1. low-density amorphous structure of InGaZnO4 at 4.75 grams per cubic centimetre, Zn atom (bonded to 4 O and 1 H; to 4 O without the defect; 2.15 Å from the defect) at an O vacancy holding one H (charge -1; as H on metal; the missing O was bonded to 3 In; nearest metals In at 1.6 Å, In at 1.9 Å, In at 2.1 Å, Zn at 3.0 Å and Zn at 3.3 Å): LAK on r2SCAN geometries (remark: such values missed their lab check; a learned potential made the glass; it may ionize in a larger cell; metals trap two of the electrons, and in HSE06 such forms are almost never as stable as charge +1) QCC C_Q for Zn-67 -18.1 MHz